We ran MACE-MPA-0 (machine-learned potential) on Ge3C in R-3m and found that its average volume per atom is 17.4 Å³/atom. We ran r²SCAN+SOC on Y3Mg2In in P4/mmm (on the lattice of Y3Ag2In) and found that its density of electronic states g(E) within roughly 0.2 eV on either side of the Fermi level is 0.910 states/eV per atom. When SnSi2Ge3 in Cm (under biaxial strain of +2% in the (001) plane) is calculated with GFN1-xTB (tight binding) (remark: without LO-TO splitting), the maximum zone-center phonon frequency (no LO-TO splitting) is 381 1/cm. When Sc2GeTe in P6_3/mmc is calculated with MACE-MPA-0 (machine-learned potential), the average volume per atom is 23.4 Å³/atom. We ran HSE06+BSE on alumina (Al2O3) in C2/m and found that its index of refraction n at a wavelength of 589 nm accounting for electron-hole attraction is 1.807. Experiment gives Al2O3 (phase not stated) a refractive index of 1.8 (rounded). We ran PET-OMat-S (machine-learned potential) on Mg2CdZn2S5 in R3m and found that its lowest zone-center optical phonon frequency (negative if imaginary) is 33.16 1/cm, its average κL at 300 K is 7.670 W/(m K), its κL perpendicular to c at 300 K is 9.130 W/(m K) and its directionally averaged lattice thermal conductivity at 300 K without isotope scattering is 7.926 W/(m K). When LaPtSi in I41md is calculated with vdW-DF-cx, the average volume per atom is 21.9 Å³/atom. When CuCo2Nb3 in P-3m1 (under uniaxial strain of +2% in the [11-20] direction) is calculated with HSE, the theoretical VBM–CBM gap is 0.00 eV.